Simulation summary

[transition-state theory on HSE06-D3(BJ)//r²SCAN+rVV10 with a ωB97M-V cluster correction] amorphous SiO2 with 4.1 OH per nm², reaction O-H* + O-Ta(OEt)4* → (O)2Ta(OEt)3* + EtOH (later ligand exchange; following O-H* + Ta(OEt)5 → O-Ta(OEt)4* + EtOH; the grafted Ta is bonded to one O and one OH of the surface), 1.45 nm² cell (remark: r2SCAN+rVV10 missed its lab check on barriers; one patch of a glass that a learned potential made; the products lie above the transition state): log10 of the rate constant of crossing the barrier in s⁻¹ (100 °C) = 8.4, log10 of the rate constant of crossing the barrier in s⁻¹ (200 °C) = 9.4, log10 of the rate constant of crossing the barrier in s⁻¹ (300 °C) = 10.1, log10 of the rate constant of crossing the barrier in s⁻¹ (400 °C) = 10.5